Calculated properties

FeZr2Si2 in P4/mbm by DFT-PBEsol -> frequency of the lowest Γ-point optical mode (negative values denote imaginary frequencies) 48.89 cm-1
HfNb2MoC4 in C2/m by DFT-PBEsol -> frequency of the lowest Γ-point optical mode (negative values denote imaginary frequencies) 51.29 cm-1
Cu4Pt3 in I4/mmm by PET-OMat-S (machine-learned potential) -> frequency of the lowest Γ-point optical mode (negative values denote imaginary frequencies) 57.67 cm-1
Sn2Sc2Mg in P4/mbm by PET-MAD-S 1.6 (machine-learned potential) -> frequency of the lowest Γ-point optical mode (negative values denote imaginary frequencies) 91.84 cm-1
NbTi2Ge2 in P4/mbm by DFT-PBEsol -> frequency of the lowest Γ-point optical mode (negative values denote imaginary frequencies) 116.0 cm-1
Ba2PI in R-3m by MACE-MPA-0 (machine-learned potential) -> frequency of the lowest Γ-point optical mode (negative values denote imaginary frequencies) 52.64 cm-1
TiZrGe in P-62m by DFT-PBEsol -> frequency of the lowest Γ-point optical mode (negative values denote imaginary frequencies) 137.5 cm-1
PdCo2Fe2 in I4/mmm by DFT-PBEsol -> frequency of the lowest Γ-point optical mode (negative values denote imaginary frequencies) 132.6 cm-1
Ga3RuSr2 in P63/mmc by DFT-PBEsol -> frequency of the lowest Γ-point optical mode (negative values denote imaginary frequencies) 70.30 cm-1
Ag2SiTe3 in Imm2 by PET-OMat-S (machine-learned potential) -> frequency of the lowest Γ-point optical mode (negative values denote imaginary frequencies) 28.53 cm-1
CoTiGe in Pnma by PET-OMat-S (machine-learned potential) -> frequency of the lowest Γ-point optical mode (negative values denote imaginary frequencies) 90.33 cm-1
ZrHf2CN2 in Immm by DFT-PBEsol -> frequency of the lowest Γ-point optical mode (negative values denote imaginary frequencies) 139.2 cm-1
Mo5Ta4 in I4/mmm by EAM (force field) -> frequency of the lowest Γ-point optical mode (negative values denote imaginary frequencies) 84.04 cm-1
SnAg2Pd3 in Cmmm by DFT-PBEsol -> frequency of the lowest Γ-point optical mode (negative values denote imaginary frequencies) 89.82 cm-1
HfZr2Ga2 in P4/mbm by SevenNet-l3i5 (machine-learned potential) -> frequency of the lowest Γ-point optical mode (negative values denote imaginary frequencies) 55.04 cm-1
Ag5IrCa6 in Cmmm by DFT-PBEsol -> frequency of the lowest Γ-point optical mode (negative values denote imaginary frequencies) 26.61 cm-1
Zn4AgAu2 in R-3m by MACE-MPA-0 (machine-learned potential) -> frequency of the lowest Γ-point optical mode (negative values denote imaginary frequencies) 31.93 cm-1
NiCo5Rh in R3m by PET-OMat-S (machine-learned potential) -> frequency of the lowest Γ-point optical mode (negative values denote imaginary frequencies) 63.35 cm-1
Fe3MnHf4 in P4/mmm by PET-OMat-S (machine-learned potential) -> frequency of the lowest Γ-point optical mode (negative values denote imaginary frequencies) 54.30 cm-1
RhIr2Fe in I4/mmm by PET-OMat-S (machine-learned potential) -> frequency of the lowest Γ-point optical mode (negative values denote imaginary frequencies) 135.3 cm-1
PdY5Te4 in I4/m by PET-MAD-S 1.6 (machine-learned potential) -> frequency of the lowest Γ-point optical mode (negative values denote imaginary frequencies) 48.97 cm-1
CaScZnGa in F-43m by DFT-PBEsol -> frequency of the lowest Γ-point optical mode (negative values denote imaginary frequencies) 106.5 cm-1
HfPt2O6 in P-31m by SevenNet-0 (machine-learned potential) -> frequency of the lowest Γ-point optical mode (negative values denote imaginary frequencies) 99.78 cm-1
Mo3TaC2N2 in P-6m2 by DFT-PBEsol -> frequency of the lowest Γ-point optical mode (negative values denote imaginary frequencies) 128.1 cm-1
Au5Co in P4/mmm by DFT-PBEsol -> frequency of the lowest Γ-point optical mode (negative values denote imaginary frequencies) 42.84 cm-1
ZnCuTi4 in P4/mmm by MACE-MPA-0 (machine-learned potential) -> frequency of the lowest Γ-point optical mode (negative values denote imaginary frequencies) 101.2 cm-1
BaIn4Ge2 in P42/mnm by DFT-PBEsol -> frequency of the lowest Γ-point optical mode (negative values denote imaginary frequencies) 27.24 cm-1
Ta5Mo2 in I4/mmm by EAM (force field) -> frequency of the lowest Γ-point optical mode (negative values denote imaginary frequencies) 68.18 cm-1
VNb2HfC4 in I4/mmm by MACE-MPA-0 (machine-learned potential) -> frequency of the lowest Γ-point optical mode (negative values denote imaginary frequencies) 155.7 cm-1
InNb4C2Se in P-6m2 by PET-OMAD-S (machine-learned potential) -> frequency of the lowest Γ-point optical mode (negative values denote imaginary frequencies) 74.20 cm-1
Ag5Au4 in I4/mmm by EAM (force field) -> frequency of the lowest Γ-point optical mode (negative values denote imaginary frequencies) 70.88 cm-1
RhLiKF6 in P312 by DFT-PBEsol -> frequency of the lowest Γ-point optical mode (negative values denote imaginary frequencies) 83.02 cm-1